DFT results

LDA run on Sc3Y5C2N2S4 (Cm) (remark: doubtful: it includes the strain energy of another functional's geometry) finished: mixing enthalpy with respect to P2/m Y4CNS2 and P2/m Sc4CNS2 = 34.58 meV per atom